{"formula": "K₅F₄Cl", "sg": "R-3m", "xc": "r2SCAN", "cell length a [Å]": 3.892, "lattice parameter c [Å]": 47.73}
{"formula": "AlGaInAs₃", "sg": "P3m1", "case": "Se_As defect (next to 1 Al and 3 Ga), site fraction 1/12", "xc": "PBEsol", "ΔE_sub [eV]": 0.12}
{"formula": "Li₂RbF₃(100) slab", "sg": "I4/mmm", "case": "7.7 Å thin film", "xc": "MS-B86bl", "VBM depth below vacuum [eV]": 6.67}
{"formula": "ZnS (zinc sulfide)", "sg": "Cm", "case": "Re_Zn defect (site 3 of 5), site fraction 1/15", "xc": "PBEsol", "remark": "doubtful: the moment doesn't fit the electron count, so bands are partly filled on this k-mesh", "total spin magnetic moment of the cell [μ_B]": 0.875, "largest local magnetic moment (spin contribution) [μ_B]": 0.322}
{"formula": "Al₃Au₂Ba(110) slab", "sg": "C2/m", "case": "12.5 Å thin film", "xc": "PBEsol", "density of states within about 0.2 eV of the Fermi energy [states/eV per atom]": 0.485}
{"formula": "Ga₅MoHf₂", "sg": "I4/mmm", "case": "V_Ga⁰ defect (next to 8 Ga and 4 Hf), 32-atom host supercell, chemical potentials taken from the elemental phases", "xc": "HSE06", "remark": "doubtful: it includes the strain energy of another functional's geometry", "E_form [eV]": 0.25}
{"formula": "stannite copper cadmium germanium selenide", "case": "Sb_Ge defect, site fraction 1/4", "xc": "PET-MAD-S 1.6 (machine-learned potential)", "ΔE_sub [eV]": 1.06}
{"formula": "AlVO₃", "sg": "P2₁/m", "xc": "PBEsol", "remark": "not the ground state; without LO-TO splitting", "highest-frequency Γ mode without LO–TO splitting [cm^-1]": 865}
{"formula": "Pt₂SnTaSe₈", "sg": "Pm", "case": "two-dimensional crystal, 1 ML", "xc": "r2SCAN+D3(BJ)", "cleavage energy [J m⁻²]": 0.38}
{"formula": "H2CoSO5", "sg": "C2/c", "case": "N substituting for O (next to 1 H and 1 S), 10% N", "xc": "HSE06", "remark": "doubtful: the run may have ended in a false, metastable or unconverged electronic or spin state", "calculated largest Eg near the Fermi energy [eV]": 1.961, "calculated E_gap (HOMO-LUMO) [eV]": 0.972, "total spin magnetic moment of the cell [μ_B]": 5, "largest local magnetic moment (spin contribution) [μ_B]": 2.694}
{"formula": "Ni₅ZrB₂", "sg": "Immm", "xc": "LDA", "calculated bandgap [eV]": 0.00}
{"formula": "AgBaSF(100) slab", "sg": "P4/nmm", "case": "16.8 Å thin film", "xc": "HSE06", "VBM depth below vacuum [eV]": 4.51}
{"formula": "KSeO₄", "sg": "P-1", "xc": "r2SCAN", "compression modulus [GPa]": 19}
{"formula": "ScYO₂", "sg": "R-3m", "case": "Oᵢ⁰ defect, 28-atom host supercell, chemical potentials taken from the elemental phases", "xc": "MACE-MPA-0 (machine-learned potential)", "E_form [eV]": -6.42}
{"formula": "Zr₄HfC₄(100) slab", "sg": "I4/m", "case": "11.1 Å thin film", "xc": "r2SCAN+SOC", "density of states within about 0.2 eV of the Fermi energy [states/eV per atom]": 0.259}
{"formula": "NiPd₃", "sg": "P6₃/mmc", "xc": "r2SCAN", "largest local magnetic moment (spin contribution) [μ_B]": 1.048}
{"formula": "MgCdSe2", "sg": "I-42d", "xc": "PBEsol+D3(BJ)", "harmonic mean of the directional hole effective masses [mₑ]": 0.343}
{"formula": "Co4In4Sn2BiSb", "sg": "Pm", "xc": "HSE06", "density of states within about 0.4 eV of the Fermi energy [states/eV per atom]": 0.494}
{"formula": "Rh₁₀CrV", "sg": "Cm", "xc": "PBEsol", "volume [A^3/atom]": 13.2}
{"formula": "TaMo3S7Te", "sg": "P3m1", "case": "neutral S vacancy (site 1 of 7), 36-atom cell", "xc": "r2SCAN+SOC", "density of states within about 0.4 eV of the Fermi energy [states/eV per atom]": 0.127}
{"formula": "AlIrTh", "sg": "P31m", "case": "Ni_Ir defect (next to 3 Al and 6 Th), site fraction 1/9", "xc": "LDA", "density of states within about 0.4 eV of the Fermi energy [states/eV per atom]": 0.639}
{"formula": "PbSnGa₂Au₅", "sg": "Cm", "xc": "vdW-DF-cx", "remark": "doubtful: it includes the strain energy of another functional's geometry", "ΔHf [eV per atom]": -0.14}
{"formula": "Ni₂YGeP", "sg": "I4mm", "case": "Si_Ge defect, site fraction 1/5", "xc": "r2SCAN+rVV10", "density of states within about 0.4 eV of the Fermi energy [states/eV per atom]": 0.480}
{"formula": "ZrScF₆", "sg": "Fm-3m", "case": "Nb_Zr defect, site fraction 1/4", "xc": "MACE-MPA-0 (machine-learned potential)", "ΔE_sub [eV]": 2.75}
{"formula": "Pt₂YCa(110) slab", "sg": "Fm-3m", "case": "9.7 Å thin film", "xc": "optB88-vdW", "remark": "doubtful", "density of states within about 0.2 eV of the Fermi energy [states/eV per atom]": 0.460}
{"formula": "Ta₂CN(11-20) slab", "sg": "P-6m2", "case": "6.0 Å thin film", "xc": "BEEF-vdW", "workfunction [eV]": 4.65}
{"formula": "CuPt₂", "sg": "P3m1", "case": "Au_Cu defect (next to 3 Cu and 9 Pt), site fraction 1/12", "xc": "SevenNet-0 (machine-learned potential)", "ΔE_sub [eV]": 0.39}
{"formula": "VSrO₃(010) slab", "sg": "P2₁/m", "case": "7.9 Å thin film", "xc": "HSE06", "average nearest-neighbor distance [Å]": 1.898, "film thickness measured between the outermost atomic centers [Å]": 6.210, "minimum interatomic distance [Å]": 1.709}
{"formula": "BiCu₂La₅", "sg": "I4/mcm", "case": "Ca_La defect (12-fold site), site fraction 1/20", "xc": "r2SCAN", "remark": "doubtful: the cells may differ in a second way, such as a distortion that only some of them made, so their differences needn't come from the stated change", "ΔE_sub [eV]": -0.01}
{"formula": "FeCuSb(11-20) slab", "sg": "R3m", "case": "8.1 Å thin film", "xc": "SOGGA", "density of states within about 0.2 eV of the Fermi energy [states/eV per atom]": 0.661, "electron spin polarization in an energy window around EF [%]": -20.15, "largest local magnetic moment (spin contribution) [μ_B]": 2.909}
{"formula": "CuPt₂Co(11-20) slab", "sg": "R3m", "case": "6.7 Å thin film", "xc": "PET-OMat-S (machine-learned potential)", "surface energy per unit area [J m⁻²]": 2.07}
{"formula": "Rh₆SrSbAs₃", "sg": "P-6m2", "case": "Sb_Rh⁰ defect (11-fold site), 33-atom host supercell, chemical potentials taken from the elemental phases", "xc": "r2SCAN", "E_form [eV]": 2.90}